Sc3Ni2IrAl3 in P-62m, 193Ir Mössbauer spectrum | r2SCAN meta-GGA | Ir IS vs. Ir metal 1.64 mm/s